compound & theory & remark & d(Ru_ads–Al_surf), shortest [Å] & shortest Ru(adsorbate)–Ru(surface) bond length [Å] & d(Cl_ads–Al_surf), shortest [Å] & ruthenium–chlorine bond length in the adsorbate [Å] \\
\hline
RuCl3 adsorbed on Al-terminated RuAl(100) & rev-vdW-DF2 & a bond is so stretched that an adsorbate may be little more than its pieces; some starts fell apart, so it may be short-lived & 2.46 & 3.04 & 2.27 & 2.39 \\